Q: What does PBEsol on r2SCAN+rVV10 geometries give for a proton bound to O at the 180° domain wall on (100) in tetragonal BaTiO3 (with a and b clamped to SrTiO3, charge +1, defect at (0.5, 0.5, 0) of the non-polar parent's cell, one defect per 65 Å² of wall, wall moving held flat) (remark: not checked against measurements)?
A: The clean-wall barrier for an equal wall area is 0.307 eV.

Task: estimate the r2SCAN result for Fe substituting for Ti in tetragonal barium titanate (P4mm, tetragonal) (remark: the perfect host is probably unstable at 0 K).
Answer: N_unpaired (q = +1) 3, N_unpaired (q = 0) 4, N_unpaired (q = -1) 5, N_unpaired (q = -2) 4, on-site magnetic moment of Fe in the +1 charge state, integrated over the PAW sphere 2.47 μ_B and on-site magnetic moment of Fe in the 0 charge state, integrated over the PAW sphere 3.30 μ_B

Q: What does optB88-vdW//rev-vdW-DF2 give for the bond-breaking step that turns adsorbed CH₂CCH into adsorbed CHCCH plus hydrogen adatom on Co/Si-terminated CoSi₂(110) (remark: not checked against measurements)?
A: The ΔE of reaction with adsorbates at infinite separation is 0.70 eV.

Task: estimate the transition-state theory on r2SCAN+rVV10 result for butanal adsorbed on β-Si₃N₄(0001) with mixed OH/NH termination (6.0 and 6.0 groups per nm², respectively) (supercell area 1.50 nm², p_gas = 10 Pa) (remark: not checked against measurements; the slab has a lower form).
Answer: base-10 logarithm of the equilibrium fractional coverage of the intact adsorbate at 250 °C, without reactions -5.9

Q: What does PBEsol + a Boltzmann size-effect model give for epsilon-Cu₃Sn (Pmmn, orthorhombic) (averaged over crystal orientations, single-crystalline, specularity p = 0, a axis shorter than b) (remark: not checked against measurements; its bulk resistivity comes from a calculation that missed its lab check)?
A: The ρ(295 K) of a square wire, w = h = 5 nm is 24.8 uOhm cm, the ρ(295 K) of a square wire, w = h = 10 nm is 15.3 uOhm cm, the ρ(295 K) of a square wire, w = h = 20 nm is 10.5 uOhm cm and the ρ(295 K) of a square wire, w = h = 50 nm is 7.63 uOhm cm.

Q: What does r2SCAN+rVV10 give for an M-phase (P21/c) ZrO₂ (1̄01) film with 8 layers of metal ions and vacuum on both sides (3 NH₃ adsorbed on each surface per 35 Å² cell) (remark: not checked against measurements; some molecules are loosely bound and turn easily; sensitive to the arrangement of H)?
A: The effective CN in cation plane 7, counted from the surface of higher vacuum energy is 6.8 and the effective CN in cation plane 8, counted from the surface of higher vacuum energy is 6.4.

Q: What does r2SCAN give for H at an interstitial site in zinc-blende boron nitride (charge +1, atom: B with 1 H at 1.40 Å and 3 N at 1.46 to 1.51 Å, 1.4 Å from the defect)?
A: The B Bader charge q (ground state) is 2.18 e and the B Bader charge variation ΔQ with respect to the perfect lattice is -0.01 e.

Task: estimate the PBE0-D3(BJ)//ωB97X-D3(BJ) result for gaseous WCl2(OH)⁻ (triplet, anion of: dichloro(hydroxo)tungsten) (remark: the singlet is spin-contaminated, so the true gap is probably about twice this; a ground state's spin is unsure).
Answer: E_el(S = 0) − E_el(S = 1) 0.35 eV